Mg7Ba6F26 in Immm was studied in r2SCAN, where its highest polar longitudinal frequency equals 583 cm-1.
Within r2SCAN and r2SCAN+rVV10, defect chalcopyrite cadmium aluminum selenide is found to have a highest polar longitudinal frequency of 400 cm-1.
Within r2SCAN, NiMgYbH4 in P2_13 is found to have a highest polar longitudinal frequency of 1587 cm-1.
layered antiperovskite Na4OI2 was studied in r2SCAN, where its highest polar longitudinal frequency equals 424 cm-1.